DFT results

- SiO₂ in non-crystalline form, one N2 molecule, at the saddle point of the hop through one cell's limiting aperture, a ring window of 8 Si and 8 O atoms, centered 2.04 Å from the closest atom of the undeformed glass, nearest contact N–O 2.59 Å: r²SCAN+rVV10 (remark: a learned potential made the glass) Bader charge of the molecule -0.02 e, bond length in the molecule 1.111 Å, largest displacement of an atom of the glass 0.57 Å, strain energy of the glass 0.53 eV